DFT results

- Fe2AlGe (P4/mmm, #123), neutral iron-on-aluminum antisite, 32 atoms per supercell: DFT (PBEsol) average outward movement of the atoms coordinating the defect site -0.036 Å, largest displacement of a host atom 0.036 Å
- Nb5SnGe2 (Fmmm, #69), neutral niobium-on-tin antisite, 32 atoms per supercell: r2SCAN meta-GGA average outward movement of the atoms coordinating the defect site -0.039 Å, largest displacement of a host atom 0.076 Å
- CrGa3 (P42/mnm, #136), neutral gallium-on-chromium antisite, 32 atoms per supercell: r2SCAN meta-GGA average outward movement of the atoms coordinating the defect site 0.105 Å, largest displacement of a host atom 0.273 Å
- SrPt2O6 (P-31m, #162), neutral vacant platinum site, 27 atoms per supercell: r2SCAN meta-GGA average outward movement of the atoms coordinating the defect site 0.244 Å, largest displacement of a host atom 0.351 Å
- La3Y2ScTe6 (C2/m, #12), neutral scandium-on-yttrium antisite, 36 atoms per supercell: r2SCAN meta-GGA average outward movement of the atoms coordinating the defect site -0.080 Å, largest displacement of a host atom 0.091 Å
- ordered Mg0.25Cd0.25Zn0.5Te (R3m, #160), neutral vacant magnesium site, 32 atoms per supercell: r2SCAN meta-GGA average outward movement of the atoms coordinating the defect site -0.146 Å, largest displacement of a host atom 0.164 Å
- Cs3CuF6 (P-1, #2), neutral vacant cesium site (8-fold site), 30 atoms per supercell: r2SCAN meta-GGA average outward movement of the atoms coordinating the defect site -0.040 Å, largest displacement of a host atom 1.542 Å
- CsAgAu2Se2 (C2/m, #12), neutral vacant cesium site, 36 atoms per supercell: r2SCAN meta-GGA average outward movement of the atoms coordinating the defect site -0.011 Å, largest displacement of a host atom 0.044 Å
- ordered Ta0.5Nb0.5As1.25P0.75 (Cm, #8), neutral vacant phosphorus site (next to 3 As, 3 Nb and 2 Ta), 36 atoms per supercell: r2SCAN meta-GGA average outward movement of the atoms coordinating the defect site 0.015 Å, largest displacement of a host atom 0.156 Å
- LaBi2AlO6 (R3, #146), neutral vacant bismuth site (site 1 of 2), 30 atoms per supercell: r2SCAN meta-GGA average outward movement of the atoms coordinating the defect site 0.191 Å, largest displacement of a host atom 0.386 Å
- Ti5Ge3O (P63/mcm, #193), neutral vacant oxygen site, 36 atoms per supercell: r2SCAN meta-GGA average outward movement of the atoms coordinating the defect site 0.034 Å, largest displacement of a host atom 0.079 Å
- Fe7Ni (I4/mmm), neutral Ni-on-Fe antisite (site 2 of 3), 32-atom cell: r2SCAN meta-GGA average outward movement of the atoms coordinating the defect site -0.001 Å, largest displacement of a host atom 0.021 Å
- Y3PtPd2In3 (P31m), neutral Pd vacancy, 27-atom cell: r2SCAN meta-GGA average outward movement of the atoms coordinating the defect site 0.016 Å, largest displacement of a host atom 0.043 Å
- La8Ge5As (I-4, #82), neutral vacant lanthanum site (site 2 of 2), 28 atoms per supercell: r2SCAN meta-GGA average outward movement of the atoms coordinating the defect site 0.003 Å, largest displacement of a host atom 0.433 Å
- Rh3Ni3Cu2Al8 (P4/mmm, #123), neutral nickel-on-copper antisite, 32 atoms per supercell: r2SCAN meta-GGA average outward movement of the atoms coordinating the defect site -0.033 Å, largest displacement of a host atom 0.043 Å
- K2Ag2TiSe4 (C222, #21), neutral vacant titanium site, 36 atoms per supercell: r2SCAN meta-GGA average outward movement of the atoms coordinating the defect site 0.033 Å, largest displacement of a host atom 0.178 Å
- Nb2AuC (R-3m, #166), neutral vacant gold site, 28 atoms per supercell: r2SCAN meta-GGA average outward movement of the atoms coordinating the defect site -0.047 Å, largest displacement of a host atom 0.076 Å
- SrCo2GeN (Cmcm, #63), neutral vacant cobalt site, 30 atoms per supercell: r2SCAN meta-GGA (remark: doubtful) average outward movement of the atoms coordinating the defect site 0.283 Å, largest displacement of a host atom 0.284 Å
- GaAlSeS (P3m1), neutral S-on-Se antisite, 36-atom cell: r²SCAN+D3(BJ) average outward movement of the atoms coordinating the defect site -0.039 Å, largest displacement of a host atom 0.044 Å
- Ba3Ru2ZnO9 (P-3m1, #164), neutral vacant oxygen site (next to 2 Ru), 30 atoms per supercell: r2SCAN meta-GGA average outward movement of the atoms coordinating the defect site 0.147 Å, largest displacement of a host atom 0.148 Å
- Y4RuPt3 (P4/mmm, #123), neutral ruthenium-on-yttrium antisite (14-fold site), 32 atoms per supercell: r2SCAN meta-GGA average outward movement of the atoms coordinating the defect site -0.109 Å, largest displacement of a host atom 0.236 Å
- Hf6ZrC3N4 (C2/m, #12), neutral vacant carbon site (site 2 of 2), 42 atoms per supercell: r2SCAN meta-GGA average outward movement of the atoms coordinating the defect site 0.099 Å, largest displacement of a host atom 0.100 Å
- In5AlAs4Sb2 (P3m1), neutral In-on-As antisite (site 2 of 4), 36-atom cell: r2SCAN meta-GGA average outward movement of the atoms coordinating the defect site 0.137 Å, largest displacement of a host atom 0.173 Å
- Sr3RhIn3Sn2 (P31m, #157), neutral vacant strontium site, 27 atoms per supercell: r2SCAN meta-GGA average outward movement of the atoms coordinating the defect site -0.039 Å, largest displacement of a host atom 0.089 Å